First-principles data

formula	symmetry	measured	theory	result
Co<sub>8</sub>Fe<sub>3</sub>Si<sub>5</sub>	Pm-3m, no. 221	-	DFT-PBE	unit cell dimension a 5.611 angstrom
fcc Ir	Fm-3m	C44 256 GPa (fcc, 298 K), Poisson's ratio 0.262 (fcc, 298 K, annealed), longitudinal speed of sound 5380 m/s, or 5.38 km/s (fcc, 293 K), transverse speed of sound 3050 m/s (fcc), Debye temperature 420 K (low-temperature value)	TPSS	elastic constant C<sub>44</sub> 275.8 GPa; polycrystalline Poisson's ratio ν (Hill average) 0.237; aggregate compressional wave velocity V<sub>P</sub> 5.538 km s⁻¹; polycrystalline shear wave velocity 3.253 km s⁻¹; Θ<sub>D</sub> (elastic) 441.8 K